At the rev-vdW-DF2 level, a sheet of SnAs2Se4 (on the lattice of SnSc2Se4) (remark: doubtful) shows an ionization potential of 5.18 eV.